First-principles data

Task: estimate the r²SCAN result for Pb2HfSnO6 [P4/mmm] (at 15 GPa).
Answer: hole mass (harmonic mean over directions) 0.491 m_e

Q: What does GGA-PBEsol give for Pt3B [Pnma]?
A: The calculated band gap is 0.00 eV.